Computed values

Crystal  Symmetry  Method  Result
LaZnBO4  I-4, #82  DFT (r2SCAN)  ρ 5.58 g/cm³; cohesive energy 5.94 eV per atom
K2NaVO4  P21/m, #11  r2SCAN, of the electrons alone, at long wavelengths  refractive index 1.638; refractive index anisotropy (Δn) 0.007
Li6CaAlSi  P3m1, #156  DFT (r2SCAN)  maximum phonon frequency ω_max at the Gamma point (no NAC) 417 cm^-1; minimum optical vibrational frequency 117 cm^-1; root-mean-square vibrational frequency 272 cm^-1
Ti3C2Cl2  P-3m1, #164  r2SCAN+rVV10  calculated band gap Eg 0.00 eV